{"formula": "monoclinic MoPtGe", "sg": "P21/m, no. 11", "xc": "DFT (PBEsol)", "Debye temperature (elastic) [K]": 276.7}
{"formula": "hexagonal Zr3IrCoNiAl3", "sg": "P-6, no. 174", "xc": "HSE06 hybrid DFT", "remark": "doubtful: it relaxed to a cell whose proportions differ from the given one's by over 8%", "calculated bandgap energy [eV]": 0.00}
{"formula": "In4GaP5", "sg": "I-4", "case": "-4.5% uniaxial strain along [100], other dimensions held", "xc": "HSE06 hybrid DFT", "average nearest-neighbor distance [angstrom]": 2.425, "distance from gallium to the closest atom in its first coordination shell [angstrom]": 2.340, "longest Ga–neighbour distance in the first coordination sphere [angstrom]": 2.354}
{"formula": "tetragonal CoZn3", "sg": "I4/mmm, no. 139", "xc": "PET-OMat-S (machine-learned potential)", "mean atomic volume [A^3/atom]": 13.1}
{"formula": "Ba2InSn3", "sg": "Cm", "xc": "PET-OMat-S (machine-learned potential)", "bulk modulus B [GPa]": 30}
{"formula": "rhombohedral ordered ScSi0.5Ge0.5Se3", "sg": "R3, no. 146", "case": "biaxially strained by -3% in the (0001) plane", "xc": "MACE-MPA-0+D3(BJ) (machine-learned potential)", "mean atomic volume [A^3/atom]": 22.6}
{"formula": "monoclinic ordered Cd0.25Hg0.75Se", "sg": "Cm, no. 8", "xc": "r2SCAN meta-GGA", "highest zone-center phonon frequency of the computed cell [cm⁻¹]": 177.9, "ΔE_mix vs. P63mc CdSe and P63mc HgSe [meV/atom]": 3.111}
{"formula": "Zn2SnSeS3", "sg": "Cm", "xc": "DFT (PBEsol)", "E_f [eV/atom]": -0.58}
{"formula": "Sr2SiF8", "sg": "C2/m", "case": "+2% uniaxial strain along [001]", "xc": "DFT-LDA", "mean atomic volume [A^3/atom]": 13.5}
{"formula": "orthorhombic Sc2BiSbO8", "sg": "Cmmm, no. 65", "xc": "DFT-LDA", "mean atomic volume [A^3/atom]": 11.9}
{"formula": "tetragonal ordered In0.5Ga0.5BN2", "sg": "I-42m, no. 121", "xc": "TASK", "calculated minimum direct band gap [eV]": 2.853}
{"formula": "rhombohedral ordered In0.4Al0.6P0.4Sb0.6", "sg": "R3m, no. 160", "xc": "DFT-LDA", "E_f [eV/atom]": -0.20}